Calculated properties

Task: estimate the optB86b-vdW result for a slab cut parallel to the (010) plane of Ni5Ti (around 10 angstroms thick, outermost nickel swapped out for gold).
Answer: density of states within about 0.2 eV of the Fermi energy 0.613 states/eV per atom

Task: estimate the BEEF-vdW result for an antimony substitutional on silicon (Sb_{Si}) in orthorhombic Nb4SiC2 in #63 (1 out of 6) (remark: doubtful: it includes the strain energy of another functional's geometry).
Answer: energy of substitution 2.18 eV

Task: estimate the rMS-RPBEl result for a neutral tungsten vacancy (V_{W}) (site 3 of 4) in trigonal ordered WSe1.5Te0.5 in #156 (36-atom supercell).
Answer: calculated highest occupied to lowest unoccupied eigenvalue gap 0.000 eV

Task: estimate the MS-PBEl result for a (100) slab of orthorhombic ZnBa4O in #63 (film thickness 10.2 Å) (remark: doubtful: it includes the strain energy of another functional's geometry).
Answer: E_surf 0.25 J/m^2

Task: estimate the HSE06 result for a silicon substitutional on germanium (Si_{Ge}) (site 1 of 3) in orthorhombic HfPt3La2Ge4 in #21 (1 out of 12).
Answer: density of states within about 0.4 eV of the Fermi energy 0.288 states/eV per atom

Q: What does r2SCAN give for a neutral native vanadium interstitial in tetragonal Au12Pd3V in #123 (32-atom supercell) (remark: doubtful: the average over energy may be far from the value at the Fermi level itself, and can even change the other way)?
A: The density of states within about 0.4 eV of the Fermi energy is 0.396 states/eV per atom.

Q: What does GW (G₀W₀@r²SCAN) give for a (001) slab of monoclinic BiCa2F in #14 (film thickness 6.9 Å)?
A: The calculated band gap Eg is 2.39 eV.

Task: estimate the HSE06 result for a neutral Ge vacancy (site 5 of 5) in SnGe3 in C2 (36-atom cell).
Answer: density of states within about 0.4 eV of the Fermi energy 0.157 states/eV per atom

Task: estimate the HSE06 result for Br substituting for O (next to 1 Mg and 3 Nb) in Mg3Nb6O11 in P-3m1 (1 in 22) (remark: doubtful: it includes the strain energy of another functional's geometry).
Answer: energy of substitution 4.52 eV

Task: estimate the r²SCAN+D3(BJ) result for a (10-10) slab of rhombohedral GaCu2AgSc4 in #166 (film thickness 5.4 Å).
Answer: E_surf 1.74 J/m^2

Q: What does r²SCAN+rVV10 give for monoclinic ZrHf2S4Se2 in #8?
A: The calculated band gap Eg is 1.04 eV.

Task: estimate the PBEsol result for a (001) slab of tetragonal Cu8Cr in #139 (film thickness 7.3 Å).
Answer: magnetic moment per atom 0.45 μ_B/atom

Task: estimate the r2SCAN result for monoclinic EuRbS2O8 in #15.
Answer: largest local spin magnetic moment μ_spin 6.074 μ_B

Q: What does HSEsol give for a magnesium substitutional on germanium (Mg_{Ge}) (4-fold site) in titanite-type CaGe2O5 in #15 (with 12.5% magnesium) (remark: doubtful)?
A: The calculated widest band gap in the vicinity of the Fermi level is 2.267 eV.

Task: estimate the PBEsol result for orthorhombic BiSn5Mg6 in #71.
Answer: Debye temperature from elastic constants 168.5 K

Task: estimate the vdW-DF-C09 result for tetragonal GaRu3Ti2 in #123 (remark: doubtful: it includes the strain energy of another functional's geometry).
Answer: E_form -0.67 eV per atom

Task: estimate the r2SCAN result for a (10-10) slab of trigonal Ag3Rh2Mg4 in #164 (film thickness 3.8 Å).
Answer: calculated band gap Eg 0.00 eV

Task: estimate the PET-MAD-S 1.6 (machine-learned potential) result for a neutral Li interstitial in TaW2SnS8 in Imm2 (24-atom cell, from the pure elements) (remark: doubtful: it includes the strain energy of another functional's geometry).
Answer: energy of formation -1.95 eV

Q: What does r2SCAN give for a (001) slab of tetragonal NbScSi in #129 (film thickness 14.6 Å)?
A: The density of states within about 0.2 eV of the Fermi energy is 0.812 states/eV per atom.

Q: What does BEEF-vdW give for O substituting for N in Ca2Fe2Ge2N in C2/m (1 in 4) (remark: doubtful: it includes the strain energy of another functional's geometry)?
A: The energy of substitution is -1.32 eV.

Q: What does PBEsol give for a neutral tungsten vacancy (V_{W}) in orthorhombic WNb2Si6 in #21 (36-atom supercell)?
A: The density of states within about 0.4 eV of the Fermi energy is 0.322 states/eV per atom.

Q: What does r2SCAN give for a (100) slab of orthorhombic Ag6La5Sr in #65 (film thickness 8.0 Å)?
A: The E_surf is 0.79 J/m^2.

Q: What does SevenNet-0 (machine-learned potential) give for monoclinic CuFeZn2Na4F12 in #8?
A: The maximum zone-centre vibrational frequency of the computational cell is 419.5 1/cm.

Q: What does HSE06 give for a (110) slab of cubic PtMgAs in #216 (film thickness 8.6 Å)?
A: The calculated band gap Eg is 0.00 eV.